Computed values

DD-r²SCAN gives the point defect V(O) in InGaZnO4 (P2/m, #10) (chemically ordered cations, lowest-energy relaxed structure in each charge state) (remark: not checked against measurements) a relaxation volume (charge state +2, electron reservoir at the VBM) of 7.3 Å³, a relaxation volume in charge state +2 with the Fermi level at the conduction band minimum of 14.7 Å³, a dΔE_f/dε for (001) in-plane biaxial strain (positive in tension), q = +2, ε_F = 0 at the VBM of 97 meV/% and a first derivative of the defect formation energy with respect to tensile strain, [100] uniaxial stress, q = +2, Fermi level pinned at the top of the valence band of -8 meV/%.